First-principles data

DFT (PBEsol) run on W2GeSi3 (Amm2), (010) surface, 6.9 Å film finished: vacuum work function = 4.44 eV
DFT (PBEsol) run on tetragonal strontium carbide(110) surface, 5.8 Å film (remark: doubtful: it includes the strain energy of another functional's geometry) finished: surface energy σ = 0.39 J/m^2
DFT (LDA) run on indium antimonide-I (remark: doubtful) finished: C11 = 64.27 GPa, C12 = 39.96 GPa; vs measured: C11 = 66.9 GPa (sphalerite, single crystal, 300 K), C12 = 37.35 GPa (zincblende, 298 K)
DFT (PBE) run on hcp lithium (P63/mmc) finished: N(E) within ~0.2 eV of EF = 0.492 states/eV per atom, ⟨vF⟩ = 7.675 10⁵ m/s